- clean Si(111)-2×2 with adatoms, reaction NH3(g) → NH2* + H* (dissociative adsorption; NH2 goes to the Si adatom and H to the Si rest atom) at an adatom and the nearest rest atom (bare Si and bare Si), 1.54 nm² cell: transition-state theory on RPBE//r2SCAN+rVV10 (remark: r2SCAN+rVV10 missed its lab check on barriers; a spin crossing wasn't calculated; the surface has already gained unpaired spins) lg(k/s⁻¹) for passage over the barrier from the adsorbed state at 400 °C 9.3, lg(k/s⁻¹) for passage over the barrier from the adsorbed state at 600 °C 10.0
- α-cristobalite SiO2(101) with 4.9 single silanols per nm², reaction O-SiH(NMe2)2* + H2O + H2O → O-SiH(NMe2)(OH)* + HNMe2 + H2O (co-reactant's ligand exchange; following O-H* + SiH(NMe2)3 → O-SiH(NMe2)2* + HNMe2; the grafted Si is bonded to one O of the surface), 1.63 nm² cell: transition-state theory on ωB97M-V//r2SCAN+rVV10 with a CCSD(T) cluster correction (remark: r2SCAN+rVV10 missed its lab check on barriers; the products lie above the transition state) common logarithm of the rate constant in s⁻¹ for the adsorbed reactant to cross the barrier at 100 °C -4.0, common logarithm of the rate constant in s⁻¹ for the adsorbed reactant to cross the barrier at 200 °C -1.0, common logarithm of the rate constant in s⁻¹ for the adsorbed reactant to cross the barrier at 300 °C 1.0, common logarithm of the rate constant in s⁻¹ for the adsorbed reactant to cross the barrier at 400 °C 2.4
- Si(001)-(2×1) with first-layer atoms of Ge and all other surface sites capped by H, reaction AsHC(CH3)3* → AsH2* + CH2C(CH3)2(g) (β-hydride elimination; the group's β H atom goes to the As atom that bore the alkyl) at the two atoms of one dimer (Ge-AsHC(CH3)3 and Ge-H), 2.36 nm² cell: transition-state theory on r2SCAN+rVV10 (remark: not checked against measurements; a lower path may exist; a structure isn't fully relaxed) log10 of the rate constant in s⁻¹ at 400 °C -1.7, log10 of the rate constant in s⁻¹ at 600 °C 2.0, log10 of the rate constant in s⁻¹ at 800 °C 4.3, log10 of the rate constant in s⁻¹ at 1000 °C 5.8